DFT results

r2SCAN+D3(BJ)-ATM run on CsSbCl6 (space group R-3), -2.4% biaxial strain in the (0001) plane finished: static permittivity = 5
HSE06 run on BaMnSnSb (space group Cmcm) finished: energy of formation = -0.6 eV/atom
r²SCAN run on Y2SiC2N6 (space group C2/m) finished: mean electron mass = 1.12 m_e
r2SCAN+D3(BJ) run on LuBrI2 (space group P21/m), (010)-plane biaxial strain: +0.75% finished: volume = 37 Å³/atom
r2SCAN+D3(BJ) run on SiSeSF5 (space group Cm) finished: density = 3.245 g/cm³, mean distance to the nearest neighbour = 1.813 Å, lattice constant a = 13.22 Å, lattice constant b = 3.451 Å, lattice constant c = 5.270 Å, β of the conventional cell = 94.89 °
r²SCAN run on Mg3Zn2O5 (space group I4/mmm), at 3 GPa finished: lattice constant a = 2.975 Å, lattice constant c = 21.06 Å, density = 5.056 g/cm³, mean distance to the nearest neighbour = 2.087 Å, shortest distance from O to its first shell of neighbours = 2.069 Å, longest distance from O to its first shell of neighbours = 2.145 Å
HSE06 run on BeZnSeTe (space group R3m) finished: theoretical smallest direct gap = 2.422 eV
r2SCAN+D3(BJ) run on BaSr4N2O2 (space group C2/m) finished: mean electron mass = 0.36 m_e
PBEsol run on ZrAg2In (space group P4mm) (remark: without LO-TO splitting) finished: top optical phonon = 182 cm-1
r²SCAN run on Pb5Se3Te2 (space group Immm), under 1 GPa pressure finished: lattice constant a = 4.438 Å, lattice constant b = 6.297 Å, lattice constant c = 22.18 Å, density = 8.186 g/cm³, mean distance to the nearest neighbour = 3.097 Å, shortest distance from Se to its first shell of neighbours = 3.052 Å
r²SCAN run on ScAuZn2 (space group I4/mmm), on the lattice of ScIrZn2 finished: theoretical band gap = 0.0 eV
PET-OMat-S (machine-learned potential) run on Ti2Nb2Ru (space group I4/mmm) finished: lowest optical phonon at the zone centre (negative if imaginary) = 69.86 cm⁻¹
r2SCAN+rVV10 run on YScSeS (space group Cm) finished: energy of formation = -2.1 eV/atom
BLYP+U run on KHfF5 (space group Immm) finished: volume = 21 Å³/atom
r2SCAN+rVV10 run on Ca2Mn2Rh2As3P (space group C2) finished: energy of formation = -0.7 eV/atom
PBEsol run on TiFeTe (space group F-43m) (remark: without LO-TO splitting) finished: top optical phonon = 273 cm-1
HSE06 run on Tl2CdGeS4 (space group I-42m) finished: theoretical band gap = 1.6 eV
N12 run on ZrNb3C3 (space group R3m), at 3 GPa finished: volume = 12 Å³/atom
PET-OMat-S (machine-learned potential) run on HfTaSi (space group Ima2) finished: lowest optical phonon at the zone centre (negative if imaginary) = 102.3 cm⁻¹
r²SCAN run on Sr2PtPd (space group Fm-3m) finished: Poisson's ratio (Hill average) = 0.308, longitudinal speed of sound in a polycrystal = 3.331 km/s, transverse speed of sound in a polycrystal = 1.754 km/s, elastic Debye temperature = 199.9 K
PBEsol run on Ba2PCl (space group R-3m) finished: mean electron mass = 0.46 m_e
MACE-MPA-0 (machine-learned potential) run on Cs3PS3 (space group R3m), -1.5% uniaxial strain parallel to [1-100] finished: volume = 36 Å³/atom
PBEsol run on BaIr3B2 (space group P6/mmm) finished: energy of formation = -0.4 eV/atom
MACE-MPA-0 (machine-learned potential) run on Ta2W2Cu (space group I4/mmm) (remark: without LO-TO splitting) finished: top optical phonon = 164 cm-1
HSE06 run on WNbFe (space group Imma) (remark: doubtful) finished: volume = 15 Å³/atom
MACE-MPA-0 (machine-learned potential) run on Al5P2As2Sb (space group R3m), under 3 GPa pressure finished: lowest optical phonon at the zone centre (negative if imaginary) = 46.90 cm⁻¹
LDA run on MgZnCdSe3 (space group P1) finished: energy of formation = -0.8 eV/atom
r²SCAN run on Na3In2GaO6 (space group P-31m), uniaxial strain ∥ [0001]: +2%, transverse dimensions constant finished: theoretical band gap = 2.7 eV
PET-OMat-S (machine-learned potential) run on MgHfZrZn (space group P4mm) finished: energy of formation = -0.1 eV/atom
HSE06 run on NaLu2NbO6 (space group R3) (remark: doubtful) finished: hole mass (harmonic mean over directions) = 3.194 m_e
r²SCAN run on Ti4RhIn (space group P4/mmm) finished: lowest optical phonon at the zone centre (negative if imaginary) = 99.09 cm⁻¹
PBEsol run on Rh4Bi4Se3S (space group R3), +0.8% uniaxial strain parallel to [11-20] finished: energy relative to the unstrained cell = 0.585 meV/atom, uniaxial stress, positive in tension = 1.156 GPa